* α-cristobalite SiO2(101) with 4.9 Q³ silanols per nm², ordered monolayer of the aminosilane C14H16F17NSi (O-H* + R-SiMe2(NMe2) → O-SiMe2R* + HNMe2, R = 1H,1H,2H,2H-perfluorodecyl), 2.45 molecules/nm², 2 per cell: rev-vdW-DF2 (remark: this kind of calculation missed its lab check) z_max(molecules) − z_max(uncoated surface), excluding H atoms 11.3 angstrom
* self-diffusion along the symmetrical Σ9 (221)[1-10] tilt boundary in face-centered cubic iridium: r²SCAN (remark: this method missed its lab check) activation enthalpy of diffusion in the [1-10] direction, including any defect formation enthalpy 2.78 eV, activation enthalpy of diffusion in the [11-4] direction, including any defect formation enthalpy 2.91 eV, activation energy in the easiest direction minus the bulk value -1.55 eV
* wurtzite GaN with Zn on 8.33% of the cation sites and Ti on 8.33% of the cation sites, stress-free, one quasi-random Ga40Zn4Ti4N48 cell: LDA (remark: the same calculation in r2SCAN+rVV10 missed its lab check) ordinary component of the high-frequency dielectric tensor, E ⊥ c 6.13, optical dielectric constant along the c-axis 6.51
* m-hafnia, interstitial iridium atom (Ir_i), charge +3, atom: O with 1 Ir at 2.05 Å and 3 Hf at 2.13 to 2.22 Å, 2.0 Å from the defect: r2SCAN ΔSCF (remark: such values missed their lab check) O 1s core-level shift relative to the same site in the perfect crystal 1.50 eV, O 1s core-level binding energy shift relative to the average over O sites in the perfect crystal 1.26 eV, O 1s initial-state CLS vs. the equivalent site in defect-free bulk 1.70 eV, core-hole screening component of the oxygen 1s XPS chemical shift vs. the same crystallographic site in the defect-free crystal -0.20 eV
* a-In-Ga-O (cation ratio In:Ga = 1:1), O atom (bonded to 1 In and 2 Ga at 1.85 to 2.09 Å) (the lower in coupling of 2 such), undefected host, quenched structure no. 4: LAK on r2SCAN geometries (remark: such values missed their lab check; a learned potential made the glass) ¹⁷O QCC (C_Q) 4.55 MHz
* AlIn3As4 (space group #215), substitutional yttrium impurity at the indium site (Y_In), chemically ordered alloy: DD-RSH-CAM d_min(Y–As), q = 0 2.73 angstrom, yttrium displacement from the lattice site in the 0 charge state 0.02 angstrom
* the gas-phase dissociative ionization e⁻ + Htfac → tfac + H⁺ + 2 e⁻, parent molecule: trifluoroacetylacetone (enol), tfac: the neutral radical of the trifluoroacetylacetonato ligand: B2GP-PLYP-D3(BJ)//ωB97X-D3(BJ) (remark: this method's mean absolute error is over its lab check's limit) minimum energy thermochemically required for the reaction at 0 K 17.67 eV
* the Σ3 (55-1)/(117)[1-10] asymmetric tilt grain boundary in CsCl-type RhAl: GGA-PBEsol (remark: not checked against measurements) W_sep (work of separation) 3.63 J m⁻²
* transition state of the gas-phase abstraction Ti(N(CH3)2)4 + CH3 → Ti(CH3NCH2)(N(CH3)2)3 + CH4, S = 1/2 pathway: ωB97X-D3(BJ) abs(ν_imag) 1441 cm⁻¹, Σq_Hirshfeld (atoms of reactant 1) 0.05 e, sum of atomic spin populations over the first reactant 0.44
* MnP-type NiSi with Ti substituted on Si sites at the (011) twin boundary, Γ = 1/0.66 atoms/nm²: RPBE (remark: not checked against measurements) Rice-Wang change in work of separation per solute atom, solute at its most stable site on either fracture surface (negative if embrittling) -0.22 eV
* a single Ru adatom on Mo(110) with Sn in a quarter of its top layer: GGA-PBEsol (remark: not checked against measurements; the added element's arrangement is assumed) Ed (hopping, easiest direction) 1.281 eV, adatom–surface atom exchange barrier, Eex 0.817 eV
* Si(110), with one H on each top Si atom, reaction PH2(tBu) → PH(tBu)* + H* (opening one of the surface's Si-Si bonds; PH2(tBu) = (tert-butyl)phosphine), 1.25 nm² cell, gas at 10 Pa: transition-state theory on r2SCAN+rVV10 (remark: this method missed its lab check on sticking probabilities; the product can fall back, so it assumes a further step that takes 1 s) log10 of net reaction events per site per second at 150 °C, disregarding competing reactions -15.9, log10 of net reaction events per site per second at 250 °C, disregarding competing reactions -14.8, log10 of net reaction events per site per second at 350 °C, disregarding competing reactions -14.5, log10 of net reaction events per site per second at 450 °C, disregarding competing reactions -14.2
* an isolated pair of neutral O and Cu atoms, lowest electronic state found, spin-unrestricted: scalar-relativistic r2SCAN ⟨S^2⟩ at 0.9 Å separation 0.77, ⟨S^2⟩ at 1 Å separation 0.77, ⟨S^2⟩ at 1.1 Å separation 0.75, ⟨S^2⟩ at 1.2 Å separation 0.75, ⟨S^2⟩ at 1.3 Å separation 0.76, ⟨S^2⟩ at 1.4 Å separation 0.76
* a-In-Zn-O (cation ratio In:Zn = 1:3), O atom (bonded to 1 In and 3 Zn; 3.02 Å from the defect) at an O vacancy holding two H (charge +2; as one H on metal and a hydroxyl; the missing O was bonded to 2 In and 2 Zn; nearest metals Zn at 1.8 Å, Zn at 2.3 Å, In at 2.5 Å, In at 2.6 Å and Zn at 2.8 Å): LAK on r2SCAN geometries (remark: such values missed their lab check; a learned potential made the glass) ¹⁷O QCC (C_Q) 2.67 MHz
* Ru (space group Fm-3m), twin lamella three spacings thick on (111), both faces together: RPBE on r2SCAN geometries (remark: not checked against measurements) planar fault energy -482 mJ/m²
* oxidative addition reaction CoCl2 + HCl → CoHCl3 in the gas phase: transition-state theory with Eckart tunneling on r2SCAN-D4//ωB97X-D3(BJ) (remark: the same calculation in ωB97M-V missed its lab check on rates; in ωB97M-V at 300 °C it's limited by the product's own Gibbs energy, so only an upper bound; spin-contaminated; a species has a lower, rearranged form; needs a change of spin, so may be far slower; may be far slower at low pressure; a path in another spin may be far faster) log_10(k/cm³ molecule⁻¹ s⁻¹) for the S = 1/2 pathway at 100 °C and p → ∞ -27.3, log_10(k/cm³ molecule⁻¹ s⁻¹) for the S = 1/2 pathway at 200 °C and p → ∞ -24.0, log_10(k/cm³ molecule⁻¹ s⁻¹) for the S = 1/2 pathway at 300 °C and p → ∞ -21.9, log_10(k/cm³ molecule⁻¹ s⁻¹) for the S = 1/2 pathway at 400 °C and p → ∞ -20.3
* bare TiN(100) surface, C atom (bonded to 3 H and Al, and to Ti of the surface) of intact adsorbed AlMe2Cl, θ = 0.86 nm⁻²: r2SCAN ΔSCF on r2SCAN+rVV10 geometries (remark: not checked against measurements) C 1s core-level shift with respect to C bound to 3 H and Al in gaseous dimethylaluminum chloride, after addition of the adsorbate-free surface work function -2.71 eV, initial-state part of the C 1s shift (relative to C bonded to 3 H and Al in gaseous AlMe2Cl, after adding the adsorbate-free surface's work function) -0.58 eV, final-state (screening) part of the C 1s shift (relative to C bonded to 3 H and Al in gaseous AlMe2Cl, after adding the adsorbate-free surface's work function) -2.13 eV
* borophosphosilicate glass with three B and two P to 14 Si (modelled as Si28B6P4O75), reaction Si-O + H2O → Si-OH + H-O of one molecule with one Si-O bond, at one 1.62 Å bond picked for a low transition state, with the attacked Si bonded to 4 O, and the leaving O to 2 Si at an angle of 133° to the bond: r2SCAN+rVV10 (remark: the glass is a bond-switching model) zero-point contribution to the precursor-state energy (referenced to the gas-phase molecule and pristine glass) 0.12 eV, ZPE(TS) − ZPE(free gas) − ZPE(empty glass) -0.01 eV, zero-point vibrational energy correction to the reaction energy (isolated molecule and bare glass as reactants) 0.10 eV
* gaseous CCl2BrI, name: bromodichloroiodomethane: CCSD(T)//ωB97X-D3(BJ) first vertical ionization energy 9.75 eV
* N on O's site in amorphous InGaZnO4 (cooled at 3 K/ps), at an O site originally bonded to Ga at 1.88 Å, Zn at 2.02 Å, Zn at 2.10 Å, In at 2.29 Å: HSE06 (relaxed in HSE06) (remark: a learned potential made the glass; not checked against measurements, and a related check on crystals missed; the RPA puts such levels lower in energy; one site in one model; includes a lasting rearrangement of the glass) (-/+) level's depth below the conduction band minimum 0.55 eV
* aqueous conversion of [Y(H2PO4)(H2O)7]²⁺ (square antiprismatic, singlet, ligand bound by 1 phosphoryl O, protonated at phosphoryl O ×2) to [Y(H2PO4)(H2O)8]²⁺ (tricapped trigonal prismatic, singlet, ligand bound by 1 phosphoryl O, protonated at phosphoryl O ×2), balanced by liquid water; ligand, in any protonation state: phosphate: PBE0-D3(BJ)/SMD//B3LYP-D4 with no outer waters (remark: not checked against measurements) ΔG° at 25 °C 16.9 kJ mol⁻¹
* Ca and Si co-doped wurtzite AlN (16.7% and 16.7% of cation sites, respectively), (0001) film, εxx = εyy = +1%, single SQS cell (Al32Ca8Si8N48), single ferroelectric domain: r²SCAN (remark: not checked against measurements) elastic stiffness constant C11 298 GPa, elastic stiffness constant C12 115 GPa, elastic stiffness constant C13 97 GPa, elastic stiffness constant C33 278 GPa, elastic stiffness constant C44 97 GPa
* the gas-phase dissociative ionization e⁻ + SiMe2F(NHSiMe3) → SiMe2(NHSiMe3)⁺ + F + 2 e⁻: r2SCAN-D4//ωB97X-D3(BJ) (remark: not checked against measurements) minimum energy thermochemically required for the reaction at 0 K 12.30 eV
* NbSi2 (niobium disilicide) (space group #181), (10-12) facet, outer planes as cut: Nb/Nb/Si/Si at depths of 0.0/0.4/0.5/0.8 Å: rev-vdW-DF2 (remark: not checked against measurements) E_surf (at mid-range chemical potentials) 2.9 J m⁻², E_surf (Si-poor limit) 2.8 J m⁻², E_surf (Si-rich limit) 3.0 J m⁻²
* bare Cu(111) surface, reaction [C5H4N]* + Hf(NMe2)4 → NMe2* + [C5H4N]Hf(NMe2)3* (Hf(NMe2)4 = tetrakis(dimethylamido)hafnium) at a full inhibitor layer of pyridine (bound by pyridine → C5H4N* + ½ H2; 4.7 per nm²), supercell area 1.48 nm², p_gas = 10 Pa: transition-state theory on rev-vdW-DF2//r2SCAN+rVV10 (remark: not checked against measurements; a surface atom is drawn up, over an unknown barrier; from a constrained structure, not a true saddle; with estimated vibrations) lg(k/s⁻¹) for the reaction starting from the adsorbed state, 250 °C -17.0
* bare cubic TaN(100), distorted, surface Ta atom (bonded to 5 N, and to P of the adsorbate; 0.6 Å below the adsorbate-free surface's top heavy atom) beside intact adsorbed PH3, coverage 0.65 per nm²: r2SCAN ΔSCF on r2SCAN+rVV10 geometries (remark: its lab check passed, but had no case like this; the thin slab distorts; the surface is metastable, as it has a lower form; the slab is probably too thin, so it may be 0.4 eV off) Ta 4f7/2 core-level shift with respect to the substrate line -0.22 eV, Ta 4f7/2 BE shift from the substrate line (initial-state part only) -0.34 eV, screening component of the substrate-referenced tantalum 4f7/2 binding-energy shift 0.12 eV
* an isolated pair of neutral Be and Ar atoms, lowest electronic state found, the interaction energy over the bare nuclei's repulsion: scalar-relativistic r2SCAN (remark: not checked against measurements) screening function at r = 2.2 Å 0.00176, screening function at r = 2.4 Å 0.00125, screening function at r = 2.6 Å 0.000864, screening function at r = 2.8 Å 0.000569, screening function at r = 3 Å 0.000356, screening function at r = 3.25 Å 0.000183
* a Se vacancy with added 2 F near the interface of amorphous HfO2 on monolayer WSe2, 1.6 Å into the monolayer WSe2 from interface 1: r2SCAN+rVV10 (remark: one site in one model; not checked against measurements) passivation reaction energy (negative if exothermic) exchanging atoms with F2 molecules (Fermi level at mid-gap of monolayer WSe2) -8.24 eV, passivation reaction energy (negative if exothermic) from 2 HF, releasing H2 (Fermi level at mid-gap of monolayer WSe2) -2.61 eV
* isolated neutral Ne–Al atom pair, lowest state found, referenced to the free atoms: scalar-relativistic PBE0 (remark: not checked against measurements) V(r = 0.9 Å) 51.85 eV, V(r = 1 Å) 30.92 eV, V(r = 1.1 Å) 18.80 eV, V(r = 1.2 Å) 11.71 eV, V(r = 1.3 Å) 7.523 eV, V(r = 1.4 Å) 4.997 eV
* Al3Ni5 (space group #65), vacant nickel site (Va_Ni), the 4e Ni site, with the a axis shorter than b: PBEsol + dilute-defect thermodynamics (remark: not checked against measurements) effective E_f of the defect in stoichiometric material at low T 1.19 eV
* gas-phase ion-pair formation e⁻ + Ir(MeCp)(chd) → Ir(chd)⁺ + MeCp⁻ + e⁻, chd: 1,3-cyclohexadiene: r2SCAN-D4//ωB97X-D3(BJ) (remark: not checked against measurements) minimum energy thermochemically required for the reaction at 0 K 9.84 eV
* a-Ga-Zn-O (cation ratio Ga:Zn = 1:5), Zn atom (bonded to 4 O; 3.73 Å from the defect) at an O vacancy (charge 0; the missing O was bonded to 2 Ga and 1 Zn; nearest metals Ga at 1.4 Å, Ga at 1.6 Å, Zn at 1.7 Å, Zn at 3.3 Å and Zn at 3.4 Å): HSE06 on r2SCAN geometries (remark: such values missed their lab check; a learned potential made the glass) C_Q (e²qQ/h) of ⁶⁷Zn -24.4 MHz